Calculated properties

Compound; Space group; Functional; Lowest photon energy with direct absorption coefficient α_dir ≥ 1 μm⁻¹ [eV]; Theoretical optical absorption onset relative to Eg [eV]; Lowest photon energy with direct absorption coefficient α_dir ≥ 10 μm⁻¹ [eV]; Coefficient of direct absorption for 589 nm light [per μm]; Limiting efficiency of a 0.5-micrometre-thick solar cell based on the direct absorption spectrum [%]
CsBaYCl6; #163; r²SCAN+rVV10 shifted to the HSE06 gap; 6.88; 0.03; 6.97; 0.00; 0.0
Rb3Br2Cl; P-3m1; r²SCAN+rVV10 shifted to the HSE06 gap; 5.66; 0.03; 6.56; 0.00; 0.0
MgBr2·2H2O; #12; r²SCAN+rVV10 shifted to the HSE06 gap; 5.90; 0.08; 6.71; 0.00; 0.0
Ca2AlVO6; #12; r²SCAN shifted to the HSE06 gap; 3.03; 0.23; 3.36; 0.00; 4.5
C7H7BBr2O4; #2; r²SCAN+rVV10 shifted to the HSE06 gap; 3.63; 0.18; 3.82; 0.00; 0.9
C14H20Br2O2; P21/c; r²SCAN+rVV10 shifted to the HSE06 gap; 4.33; 0.07; 4.33; 0.00; 0.0
CsLi2Br3; #71; r²SCAN+rVV10 shifted to the HSE06 gap; 5.74; 0.13; 6.50; 0.00; 0.0
Ca3Ga3NbSi2O14; P321; r²SCAN shifted to the HSE06 gap; 5.43; 0.09; 5.44; 0.00; 0.0
Sr2FeAlO5; Cmc21; r²SCAN+U shifted to the HSE06 gap; 3.75; 0.10; 3.94; 0.00; 0.5
BaBe2CdH8; #164; r²SCAN shifted to the HSE06 gap; 4.75; 0.17; 5.26; 0.00; 0.0
Hg2SBrCl; #12; r²SCAN+rVV10 shifted to the HSE06 gap; 2.85; 0.28; 3.35; 0.00; 5.6
K3Eu(BO3)2; #58; r²SCAN shifted to the HSE06 gap; 2.89; 0.06; 3.07; 0.00; 5.8
RhO(OH); #31; r²SCAN shifted to the HSE06 gap; 3.20; 0.43; 3.30; 0.00; 2.3
BaGa12O19; P63mc; r²SCAN shifted to the HSE06 gap; 4.41; 0.32; 5.56; 0.00; 0.0
KNa4I5; #71; r²SCAN shifted to the HSE06 gap with spin–orbit coupling; 4.42; 0.04; 5.63; 0.00; 0.0
BaB2S4; #66; r²SCAN shifted to the HSE06 gap; 4.24; 0.89; 4.88; 0.00; 0.0